Computed values

tBuNH2 adsorbed on bare Ir(111) (adsorbed as the whole molecule, 0.98 per square nanometre) was studied in r2SCAN+rVV10, where its net Bader charge of the adsorbate equals 0.22 e and its Φ(with adsorbate) − Φ(without adsorbate) equals -1.47 eV.
CH$_3$C(C)CHC(C)CH$_3$(ads) on CN-precovered Ru(0001) with a CN areal density of 2.0 × 10^14 cm⁻² (in-plane cell area 1.02 nm²) was studied in rev-vdW-DF2, where its net Bader charge of the adsorbate equals -0.88 e, its change in surface work function after adsorption equals -0.87 eV and its highest-frequency harmonic mode of the adsorbate equals 3031 cm^-1.
CF3I adsorbed on hydroxylated α-Al2O3(0001), with 15.3 bridging OH per nm² (coverage 0.73 per nm², intact) was studied in r2SCAN+rVV10, where its net Bader charge of the adsorbate equals -0.04 e and its change in vacuum level on adsorption equals 0.58 eV.
Within rev-vdW-DF2, Mo(HN(CH3)2)(NH) adsorbed on Mo/N-terminated β-Mo2N(001) is found to have a net Bader charge of the adsorbate of -0.13 e, a work-function difference between the surface with and without the adsorbate, one adsorbate per 1.08 nm² of -1.11 eV and a highest-frequency harmonic mode of the adsorbate of 3393 cm^-1.
Within rev-vdW-DF2, AlH2 adsorbed on Rh(111) (remark: a bond is so stretched that an adsorbate may be little more than its pieces) is found to have a net Bader charge of the adsorbate of 1.08 e, a work-function difference between the surface with and without the adsorbate, one adsorbate per 1.01 nm² of -0.05 eV and a highest-frequency harmonic mode of the adsorbate of 1879 cm^-1.
SiMe4 adsorbed on bare Co(0001) (adsorbed as the whole molecule, 1.19 per square nanometre) was studied in r2SCAN+rVV10, where its net Bader charge of the adsorbate equals -0.04 e, its Φ(with adsorbate) − Φ(without adsorbate) equals -0.51 eV and its adsorbate magnetic moment, Hirshfeld spin analysis, magnitude equals 0.03 μB.
NiCp2 adsorbed on Ni/Si-terminated NiSi(111) precovered with 2.6 H per nm² (in-plane cell area 1.54 nm²) was studied in rev-vdW-DF2, where its net Bader charge of the adsorbate equals -0.96 e, its change in surface work function after adsorption equals -0.47 eV and its highest-frequency harmonic mode of the adsorbate equals 3157 cm^-1.
SiMe3(OEt) adsorbed on bare TiN(100) (adsorbed as the whole molecule, 0.86 per square nanometre) was studied in r2SCAN+rVV10, where its net Bader charge of the adsorbate equals -0.08 e and its Φ(with adsorbate) − Φ(without adsorbate) equals -0.71 eV.
C$_2$H$_4$ on the Al-terminated CuAl$_2$(001) slab (θ phase, initial O adatom density 10.9 per nm²) (in-plane cell area 1.46 nm²) was studied in rev-vdW-DF2 (remark: the surface itself rearranges; the layer rearranges into a higher form than its reference, and a lower one may exist; the layer has a lower arrangement that the search missed; may include a further rebuilding of the surface), where its net Bader charge of the adsorbate equals -1.50 e, its change in surface work function after adsorption equals -0.33 eV and its highest-frequency harmonic mode of the adsorbate equals 2938 cm^-1.
BF3 adsorbed on bare α-quartz SiO2(0001), closed by siloxane bridges (coverage 0.70 per nm², intact) was studied in r2SCAN+rVV10, where its net Bader charge of the adsorbate equals -0.02 e and its change in vacuum level on adsorption equals 0.10 eV.
Within r2SCAN+rVV10, Mo(NtBu)2(NMe2)2 adsorbed on Mo(110), with half a layer of O in threefold hollows (2×1) (adsorbed as the whole molecule, 0.55 per square nanometre) is found to have a net Bader charge of the adsorbate of 0.28 e and a Φ(with adsorbate) − Φ(without adsorbate) of -1.28 eV.
Within r2SCAN+rVV10, di-sec-butylamine adsorbed on bare Cu(111) (adsorbed as the whole molecule, 0.67 per square nanometre) is found to have a net Bader charge of the adsorbate of 0.04 e and a Φ(with adsorbate) − Φ(without adsorbate) of -1.05 eV.
Within r2SCAN+rVV10, EtNH2 adsorbed on Si(100)-(2×1), with one H on each dimer atom (adsorbed as the whole molecule, 0.85 per square nanometre) is found to have a net Bader charge of the adsorbate of 0.00 e and a change in vacuum level on adsorption of -0.29 eV.
Within r2SCAN+rVV10, CHF$_3$ on am-HfO$_2$ with a surface OH concentration of 6.7×10¹⁴ cm⁻² (adsorbed as the whole molecule, 0.84 per square nanometre) (remark: one small patch, and a learned potential made the glass) is found to have a net Bader charge of the adsorbate of -0.04 e and a change in vacuum level on adsorption of 0.14 eV.